First-principles data

compound, theory, remark, breaking W-O bond distance at the TS [Å], "rigid-slab imaginary frequency at the first-order saddle point, given as a positive number [cm-1]", net Bader charge of the adsorbate at the transition state [e], E_ZPE(TS) − E_ZPE(IS) [eV]
the reaction WOF4* → WF4* + O* on W(110), rev-vdW-DF2, -, 2.47, 26, -1.83, -0.01
fragmentation of adsorbed WO(OH)Cl₂ into WOCl₂ and OH adspecies on Si-terminated t-WSi₂(112), rev-vdW-DF2, the surface itself rearranges, 2.84, 91, -2.21, -0.03